crystal, space group, theory, imaginary dielectric function ε2 (interband only) at 0.5 eV, imaginary dielectric function ε2 (interband only) at 0.75 eV, imaginary dielectric function ε2 (interband only) at 1 eV, imaginary dielectric function ε2 (interband only) at 1.25 eV, imaginary dielectric function ε2 (interband only) at 1.5 eV, imaginary dielectric function ε2 (interband only) at 2 eV
hexagonal BaAg3Te3, P63/m, r2SCAN+rVV10, 11, 11, 6.1, 4.9, 3.7, 0.30